amorphous Al2O3 surface with OH at an areal density of 7.2 nm⁻², surface O atom (bonded to Al, and to N of the adsorbate; 0.5 Å below the adsorbate-free surface's top heavy atom) beside reacted atomic N (turned into NH (with H from the slab, on O)), 0.90 nm⁻² coverage; r²SCAN+rVV10 (remark: one small patch, and a learned potential made the glass; the surface is metastable, as it has a lower form; other products may be lower); bond length O-Al: 1.89 Å; bond length O-N (to the adsorbate): 1.33 Å
wurtzite aluminium nitride (No. 186), O_{N} center, Cs-symmetric defect, net charge -1; HSE06 at r²SCAN's lattice; bond length O-Al (the shortest at the defect): 1.751 Å